Calculated properties

Re₆Cs₄Se₁₃ in C2/c, point defect Os(Re) (site 2 of 3), 1/12 substitution | r²SCAN | substitution energy 1.26 eV
Rb2MnCl4 in I4/mmm, I substituting for Cl (next to 1 Mn), 1 in 16 | GGA-PBEsol | substitution energy 0.86 eV
In₆Ir in P4/mmm, point defect Ge(In) (site 1 of 3), 1/24 substitution | PET-MAD-S 1.6 (machine-learned potential) | substitution energy 0.30 eV
Zn₂SeTe in Pmm2, point defect Cl(Se) (site 2 of 2), 1/6 substitution | DFT-LDA (remark: doubtful: it includes the strain energy of another functional's geometry) | substitution energy 1.01 eV
A15 AuV₃, point defect Rh(V), 1/24 substitution | rMS-RPBEl (remark: doubtful: it includes the strain energy of another functional's geometry) | substitution energy -0.58 eV
hexagonal CoMnGe, point defect Zn(Mn), 1/12 substitution | BLYP (remark: doubtful: it includes the strain energy of another functional's geometry) | substitution energy 0.74 eV
Fe₃MoZr₂ in R3̄m, point defect Ti(Zr), 1/12 substitution | HSE (remark: doubtful: it includes the strain energy of another functional's geometry) | substitution energy 0.19 eV
TaSnTiSe₆ in P3m1, point defect I(Se) (site 6 of 6), 1/24 substitution | rVV10 | substitution energy -0.36 eV
rhombohedral BiBaO₃, point defect Cu(Bi) (site 2 of 2), 1/6 substitution | r2SCAN+rVV10 (remark: doubtful: it includes the strain energy of another functional's geometry) | substitution energy 1.84 eV
Li₃N in P6/mmm, point defect C(N), 1/8 substitution | r²SCAN | substitution energy 3.95 eV
NaAgTl2F6 in R3, O substituting for F (2-fold site), 1 in 18 | HSE | substitution energy 3.16 eV
Ga₅In₄Zn in P1, point defect Ge(Ga) (site 2 of 5), 1/15 substitution | r²SCAN (remark: doubtful) | substitution energy 0.23 eV
Mn5Si3-type Zr5Si3 in P63/mcm, Mn substituting for Si, 1 in 12 | r²SCAN | substitution energy 2.82 eV
CrFrN₂ in Fd3̄m, point defect Mn(Cr), 1/8 substitution | HSE (remark: doubtful: it includes the strain energy of another functional's geometry) | substitution energy 1.46 eV
paraelectric SbSI, point defect Hg(Sb), 1/8 substitution | rVV10 | substitution energy 1.86 eV
Pt₄S₃Se₃Te₂ in P1, point defect Sb(Te) (site 1 of 2), 1/4 substitution | MS-B86bl (remark: doubtful: it includes the strain energy of another functional's geometry) | substitution energy 0.30 eV
AlY in Pm3̄m, point defect Ta(Y), 1/16 substitution | r²SCAN | substitution energy 2.17 eV
Al₄Ni₃Rh in P4/mmm, point defect Pt(Rh), 1/4 substitution | GGA-PBEsol | substitution energy 0.26 eV
TlPdY in P31m, point defect Sn(Tl), 1/9 substitution | MACE-MPA-0 (machine-learned potential) | substitution energy -0.92 eV
CsCl-type RuV, point defect As(V), 1/16 substitution | r²SCAN | substitution energy -0.95 eV
SrGe₂ in R3̄m, point defect Sn(Ge) (site 1 of 2), 1/16 substitution | MACE-MPA-0+D3(BJ) (machine-learned potential) | substitution energy 0.00 eV
chalcostibite CuSbS₂, point defect Au(Cu), 1/8 substitution | r2SCAN+D3(BJ) | substitution energy 1.09 eV
Zn₄Hg₂SeTe₅ in Cm, point defect Al(Hg) (next to 2 Se and 2 Te), 1/6 substitution | HSE (remark: doubtful: it includes the strain energy of another functional's geometry) | substitution energy 0.14 eV
Cs₄Cl₃Br in Cmmm, point defect S(Cl) (site 2 of 2), 1/12 substitution | HSE | substitution energy 3.25 eV
In₂Ag₉Sr₃ in C2/m, point defect Al(In), 1/4 substitution | PET-OMat-S (machine-learned potential) | substitution energy 0.27 eV
GaZn₂Ir₄Mg in P4/mmm, point defect Ge(Ga), 1/4 substitution | HSE (remark: doubtful: it includes the strain energy of another functional's geometry) | substitution energy -0.20 eV
Al₅Cu₂Ni₂Co in P4mm, point defect Pb(Al) (next to 6 Al, 4 Co and 4 Cu), 1/20 substitution | r²SCAN | substitution energy 3.25 eV
Ni3In in P63/mmc, W substituting for Ni, 1 in 18 | MACE-MPA-0 (machine-learned potential) | substitution energy 0.77 eV
Au₂Ti in I4/mmm, point defect Sc(Ti), 1/9 substitution | r²SCAN | substitution energy -1.18 eV
Hg₂MgTe₃ in Cm, point defect Se(Te) (next to 2 Hg and 2 Mg), 1/18 substitution | AM05 (remark: doubtful: it includes the strain energy of another functional's geometry) | substitution energy -0.46 eV
rock salt ScSe, point defect Rh(Sc), 1/16 substitution | HSE (remark: doubtful: it includes the strain energy of another functional's geometry) | substitution energy 0.47 eV
α-V₂O₅ in Pmmn, point defect P(O) (2-fold site), 1/20 substitution | GGA-PBEsol (remark: doubtful: two programs disagree under PBEsol) | substitution energy 5.57 eV